Computed values

rutile-structured SnO$_{2}$(110) after surface fluorination to 9.3 F/nm², ligand transfer F* + HBr → Br* + HF, which hands Br to a top Sn atom (originally bonded to 5 O and 1 F), 1.29 nm^2 surface supercell
functional: r²SCAN+rVV10
remark: sensitive to the slab's thickness
length of the new Br-Sn bond in the product: 2.46 Å